r²SCAN+rVV10 predicts that C1 O5 Zn3 (P63/mmc, hexagonal) has a magnetization M of 0.00 μB/atom.

DFT (r2SCAN) gives Cu5 F1 O4 (P6/mmm, hexagonal) a magnetization M of 0.20 μB/atom.

DFT (r2SCAN) gives Cu5 O4 Ru1 (Pmmm, orthorhombic) (remark: the magnetic order is undecided) a magnetization M of 0.00 μB/atom.

r²SCAN+rVV10 predicts that YC3N5 (P21/c) has a magnetization M of 0.00 μB/atom.